## Ir(CH2CHCH2)* + H* → Ir* + CH3CHCH2* on Ir(100)
harmonic transition-state theory on rev-vdW-DF2 results
remark: this method missed its lab check on barriers; the saddle is only one stage's, and another may be higher; DFT didn't follow the whole path; an earlier saddle may be higher
log10(kf/s⁻¹) at 200 °C, per site at unit coverages: 1.0
log10(kf/s⁻¹) at 300 °C, per site at unit coverages: 3.0
log10(kf/s⁻¹) at 400 °C, per site at unit coverages: 4.5
log10 of the reverse reaction rate per site in s⁻¹ at unit coverages and 300 °C: 8.3